LaInOSe₂ [#129]; DFT (PBEsol); volume: 22.4 Å³ per atom
ordered In₀.₂₅Al₀.₇₅As [#215], +0.8% [001] uniaxial strain; DFT (PBEsol); volume: 24.2 Å³ per atom